Simulation summary

Mg2RuH6 [C2/m] by r²SCAN => Raman efficiency of the most intense line between 1800 and 2800 cm⁻¹ 1260.9 10⁻⁹ per cm and steradian
rhombohedral Mg2OsH6 [R-3] by r²SCAN => Raman efficiency of the most intense line between 1800 and 2800 cm⁻¹ 912.6 10⁻⁹ per cm and steradian